Simulation summary

## thortveitite-type Co2P2O7, 120° spin spiral
DFT-PBEsol results
mean distance to the nearest neighbour: 1.622 Å

## InGa4Al2Sb7 (R3m), -1.5% biaxial strain in the (0001) plane
DFT-r2SCAN results
lattice constant a: 4.326 Å
lattice constant c: 75.87 Å
density: 5.267 g/cm³
mean distance to the nearest neighbour: 2.659 Å
shortest distance from In to its first shell of neighbours: 2.742 Å
longest distance from In to its first shell of neighbours: 2.821 Å

## FrRb2VTe4 (I-42m, tetragonal)
SOGGA11 results
formation energy: -0.74 eV/atom

## NaBi2TaO6 (R3, rhombohedral), R3 ordering, 50% unlike pairs
DFT-HSE06 results
formation energy: -1.89 eV/atom

## ZrICl (P1, triclinic), P1 ordered phase
r²SCAN+D3(BJ) results
computed band gap: 0.49 eV

## SiGe (P-6m2, hexagonal), +1.5% equibiaxial strain in (10-10), other strain components zero
GLLB-SC results
computed smallest direct gap: 0.955 eV

## Na4K2I5Cl (C2/m, monoclinic), +2.4% shear, axes [010] and [001]
DFT-r2SCAN results
mean electron effective mass: 0.33 m_e

## Ag2ScAlS2Te2 (C2)
evGW@r²SCAN results
computed smallest direct gap: 2.785 eV